Computed values

| compound | method | atomic volume [Å³/atom] |
|---|---|---|
| L1₂-ordered Pd3Ag | r²SCAN | 15.4 |